Simulation summary

Within HSE06, CdMgSeS (P1, no. 1) (remark: doubtful: it includes the strain energy of another functional's geometry) is found to have an energy of mixing ΔE_mix (reference states: MgCdS2 and MgCdSe2, both in space group P1) of -3.201 meV/atom.